Relaxed structures from a DFT study of the aqueous oxidation of the Si-H bond of SiH(GeH3)2-H (a cluster model of SiGe) by ClO⁻; 3 further explicit waters, multistep oxidation

They can include metastable forms and fragments. Learned potentials proposed many of the starting structures.

The reactants' complex (1 Cl, 2 Ge, 14 H, 4 O and 1 Si atoms, charge -1, singlet), relaxed in B3LYP-D4 in a continuum of water:
22
pbc="F F F"
Ge 2.344 -1.493 -0.078
Si 0.513 -1.108 -1.564
Ge -1.549 -1.906 -0.658
H 0.415 0.338 -1.888
O -0.763 2.066 0.73
Cl -1.271 3.47 1.55
O -2.511 1.68 -1.24
O -0.252 0.285 2.658
O 1.832 2.377 0.192
H 2.404 -2.981 0.328
H 3.687 -1.123 -0.743
H 2.214 -0.653 1.21
H 0.781 -1.84 -2.833
H -1.425 -3.409 -0.327
H -1.931 -1.16 0.633
H -2.7 -1.736 -1.673
H -1.86 1.8 -0.489
H -3.009 0.883 -1.01
H -0.453 0.937 1.928
H 0.421 -0.298 2.276
H 0.859 2.262 0.39
H 2.253 1.61 0.608

The products' complex (1 Cl, 2 Ge, 14 H, 4 O and 1 Si atoms, charge -1, singlet), relaxed in B3LYP-D4 in a continuum of water:
22
pbc="F F F"
Ge -0.809 2.189 -1.042
Si 0.122 1.502 1.055
Ge -1.606 1.172 2.67
H 1.582 -0.053 0.191
O 0.936 0.049 0.941
Cl 2.767 -0.342 -1.476
O 2.199 -3.266 -0.238
O -0.062 -1.353 -2.49
O -0.462 -2.273 0.137
H 0.272 2.421 -2.119
H -1.798 1.133 -1.582
H -1.586 3.511 -0.857
H 1.05 2.571 1.526
H -2.378 2.487 2.902
H -2.608 0.107 2.177
H -1.035 0.702 4.025
H 2.502 -2.424 -0.639
H 1.256 -3.082 -0.041
H -0.626 -0.58 -2.646
H 0.819 -0.975 -2.259
H -0.464 -2.009 -0.811
H -0.07 -1.488 0.574

An intermediate (1 Cl, 2 Ge, 14 H, 4 O and 1 Si atoms, charge -1, singlet), relaxed in B3LYP-D4 in a continuum of water:
22
pbc="F F F"
Ge -0.163 0.85 3.669
Si 0.611 -0.032 1.443
Ge -1.36 0.828 0.343
H 1.88 0.745 1.513
O 1.083 -0.655 -0.327
Cl 2.583 -1.52 -0.465
O 1.29 1.118 -2.422
O 0.111 -0.916 -4.018
O -0.644 -2.324 -1.672
H -0.298 2.403 3.803
H -1.543 0.337 4.197
H 0.812 0.486 4.84
H 0.676 -1.431 1.955
H -2.602 0.177 1
H -1.513 0.654 -1.185
H -1.458 2.345 0.638
H 0.629 1.816 -2.295
H 1.203 0.547 -1.62
H -0.211 -1.471 -3.275
H 0.533 -0.156 -3.561
H -1.549 -2.07 -1.435
H -0.071 -1.731 -1.128
